Calculated properties

InGaSe2 (R3m), Al substituting for Ga (site 1 of 2), 1 in 8 by r²SCAN+D3(BJ) → ΔE_sub -0.3 eV
tetragonal Nb2HfN (P4/nmm, no. 129), (101) surface, 9.3 Å thick by PBEsol → N(E) within ~0.2 eV of EF 0.839 states/eV per atom
Al2B4N5P (R3), sheet, 1 layer by LDA (remark: doubtful) → E_vac − E_CBM 4.0 eV
rhombohedral ZrIn2I6 (R-3, no. 148), sheet, 1L by rVV10 → energy of cleavage 0.3 J m-2
monoclinic Zn2La2SiGe (C2/m, no. 12) by r2SCAN → N(E) within ~0.4 eV of EF 0.555 states/eV per atom, GH 60.32 GPa, isotropic Young's modulus in the Voigt–Reuss–Hill (VRH) scheme 144.4 GPa, LaZnSi–LaZnGe mixing energy (P63/mmc endmembers as reference) -0.829 meV/atom, Voigt-Reuss-Hill Poisson ratio ν_VRH 0.197, longitudinal sound velocity vl (polycrystalline) 5.088 km/s
monoclinic BiCuO3 (P21/c, no. 14), (001) surface, 12.6 Å thick by r²SCAN+D3(BJ)-ATM → E_vac − E_CBM 4.9 eV
PdNiSn, (010) film, about 9 Å thick (on the ordered crystal's own axes) by GAM → work function Φ 4.4 eV
tetragonal IrMo (P4/mmm, no. 123), (110) surface, 9.7 Å thick by r²SCAN-L → work function Φ 4.6 eV